First-principles data

## Ba3Sr3As2PBr3 (Cm), +2.4% biaxial strain in the (010) plane
GGA-PBEsol results
energy relative to the unstrained structure: 6.470 meV per atom
average in-plane normal stress (+ tensile, − compressive): 1.223 GPa

## tetragonal Al2CS (I-42d, tetragonal)
HSE results
calculated band gap: 2.5 eV